When MgCu2SiSTe3 [Cm] is calculated with DFT-LDA, the calculated widest gap near the Fermi level is 0.667 eV and the calculated gap between filled and empty levels is 0.667 eV.

We ran r²SCAN-L on Hg at the Al position in AuAlS2 (gold aluminum sulfide) [Ibam, #72] (1 in 8) (remark: doubtful: it includes the strain energy of another functional's geometry) and found that its substitution energy is 3.44 eV.